Task: estimate the r2SCAN result for Na2Cu(AsO4)(CO3) (P21/m, No. 11).
Answer: E_hull 5 meV/atom, cohesive energy per atom 4.51 eV/atom and mass density 3.35 g/cc